Formula & Space group & Case & Theory & Remark & net atomic charge of Be from Bader analysis, defect charge state +3 [e] & net atomic charge of Be from Bader analysis, defect charge state +2 [e] & net atomic charge of Be from Bader analysis, defect charge state 0 [e] & net atomic charge of Be from Bader analysis, defect charge state -2 [e] \\
\hline
ordered Hf$_{0.5}$Zr$_{0.5}$O$_2$ & P2$_1$ & $\mathrm{Be_{Zr}}$, alloy with an ordered atomic arrangement & r²SCAN & this charge state isn't settled & 1.77 & 1.77 & 1.78 & 1.76 \\